Calculated properties

Calculations on Pt$_{3}$CuNi$_{4}$Co$_{2}$ (space group C2) with EAM (force field) yield a transverse sound velocity v$_{t}$ of the polycrystalline aggregate of 2.046 km/s and a θ$_{D}$^el of 300.9 K.
Calculations on Ba5TaNb3O15 (space group P3m1) with MACE-MPA-0 (machine-learned potential) yield a transverse sound velocity v$_{t}$ of the polycrystalline aggregate of 2.857 km/s and a θ$_{D}$^el of 384.7 K.
Calculations on Pd$_{3}$Cu$_{5}$Co (space group Imm2) with MACE-MPA-0 (machine-learned potential) yield a transverse sound velocity v$_{t}$ of the polycrystalline aggregate of 2.256 km/s and a θ$_{D}$^el of 319.1 K.
With r2SCAN, we obtain for Sc6Ru3Ir2 (space group Immm) a transverse sound velocity v$_{t}$ of the polycrystalline aggregate of 2.441 km/s and a θ$_{D}$^el of 313.0 K.
Calculations on CsRbAg6Te4 (space group C2/m) with r2SCAN yield a transverse sound velocity v$_{t}$ of the polycrystalline aggregate of 1.168 km/s and a θ$_{D}$^el of 115.0 K.
With PBEsol, we obtain for Y3Sc2InN6 (space group C2/m) a transverse sound velocity v$_{t}$ of the polycrystalline aggregate of 4.483 km/s and a θ$_{D}$^el of 628.0 K.
Calculations on Ac3La (space group Pm-3m) with PBEsol yield a transverse sound velocity v$_{t}$ of the polycrystalline aggregate of 1.480 km/s and a θ$_{D}$^el of 142.5 K.
Calculations on Ni$_{3}$PtPdCo$_{3}$ (space group Fmmm) with PET-OMat-S (machine-learned potential) yield a transverse sound velocity v$_{t}$ of the polycrystalline aggregate of 2.862 km/s and a θ$_{D}$^el of 413.4 K.
Calculations on InPtTi (space group P$\bar{6}$2m) with r2SCAN yield a transverse sound velocity v$_{t}$ of the polycrystalline aggregate of 2.290 km/s and a θ$_{D}$^el of 293.7 K.
With PBEsol, we obtain for GaAl$_{3}$NPAs$_{2}$ (space group Cm) a transverse sound velocity v$_{t}$ of the polycrystalline aggregate of 3.600 km/s and a θ$_{D}$^el of 451.6 K.
With r2SCAN, we obtain for Hf2TaNb3W2Si4 (space group Pm) a transverse sound velocity v$_{t}$ of the polycrystalline aggregate of 3.183 km/s and a θ$_{D}$^el of 416.6 K.
With PBEsol, we obtain for Zn$_{3}$Au$_{3}$Ti (space group R$\bar{3}$) a transverse sound velocity v$_{t}$ of the polycrystalline aggregate of 1.833 km/s and a θ$_{D}$^el of 241.5 K.
Calculations on In3Al2N2P3 (space group Imm2) with PBEsol yield a transverse sound velocity v$_{t}$ of the polycrystalline aggregate of 3.072 km/s and a θ$_{D}$^el of 384.3 K.
With MACE-MPA-0 (machine-learned potential), we obtain for Co$_{8}$RhIr$_{5}$ (space group C2) a transverse sound velocity v$_{t}$ of the polycrystalline aggregate of 3.010 km/s and a θ$_{D}$^el of 428.4 K.
Calculations on ordered Ta$_{1.5}$Nb$_{0.5}$Ru (space group Amm2) with HSE06 yield a transverse sound velocity v$_{t}$ of the polycrystalline aggregate of 2.597 km/s and a θ$_{D}$^el of 341.5 K.
With SevenNet-0 (machine-learned potential), we obtain for Al$_{14}$CdCaSr$_{4}$ (space group I$\bar{4}$2m) a transverse sound velocity v$_{t}$ of the polycrystalline aggregate of 2.197 km/s and a θ$_{D}$^el of 255.7 K.
Calculations on ordered Mg$_{0.5}$Cd$_{0.25}$Zn$_{0.25}$S$_{0.75}$Te$_{0.25}$ (space group Pm) with PBEsol yield a transverse sound velocity v$_{t}$ of the polycrystalline aggregate of 2.150 km/s, a θ$_{D}$^el of 248.3 K and an orientationally averaged effective hole mass (harmonic average) of 0.372 m_e.
Calculations on HfMoS2TeSe (space group Imm2) with PET-MAD-S 1.6 (machine-learned potential) yield a transverse sound velocity v$_{t}$ of the polycrystalline aggregate of 1.598 km/s and a θ$_{D}$^el of 187.2 K.
Calculations on W4Co8NiPt3 (space group I4/mmm) with MACE-MPA-0 (machine-learned potential) yield a transverse sound velocity v$_{t}$ of the polycrystalline aggregate of 3.096 km/s and a θ$_{D}$^el of 439.0 K.
Calculations on Bi$_{4}$ScZr$_{3}$Cd$_{4}$ (space group I$\bar{4}$2m) with MACE-MPA-0 (machine-learned potential) yield a transverse sound velocity v$_{t}$ of the polycrystalline aggregate of 1.355 km/s and a θ$_{D}$^el of 153.9 K.
Calculations on Ru$_{4}$OsCrV$_{6}$ (space group Immm) with PET-OMat-S (machine-learned potential) yield a transverse sound velocity v$_{t}$ of the polycrystalline aggregate of 3.193 km/s and a θ$_{D}$^el of 448.3 K.
Calculations on ordered HgSi$_{0.5}$Ge$_{0.5}$O$_{3}$ (space group R$\bar{3}$) with MACE-MPA-0 (machine-learned potential) yield a transverse sound velocity v$_{t}$ of the polycrystalline aggregate of 2.872 km/s and a θ$_{D}$^el of 433.7 K.
Calculations on PtK$_{2}$I$_{3}$Br (space group Amm2) with MACE-MPA-0+D3(BJ) (machine-learned potential) yield a transverse sound velocity v$_{t}$ of the polycrystalline aggregate of 1.280 km/s and a θ$_{D}$^el of 124.7 K.
Calculations on Ba3Mg3Cu2Au (space group P-6) with PET-OMAD-S (machine-learned potential) yield a transverse sound velocity v$_{t}$ of the polycrystalline aggregate of 1.251 km/s and a θ$_{D}$^el of 139.0 K.